Computed values

compound & theory & remark & harmonic-oscillator adsorption free energy at 10 Pa, 200 °C [eV] & harmonic-oscillator adsorption free energy at 10 Pa, 300 °C [eV] & harmonic-oscillator adsorption free energy at 10 Pa, 400 °C [eV] \\
\hline
Al(CH₂CHCH₂)(C₂H₅)₂ on the Al-terminated (100) surface of NiAl & rev-vdW-DF2 & this method missed its lab check on binding energies; some starts fell apart, so it may be short-lived & -1.29 & -0.97 & -0.65 \\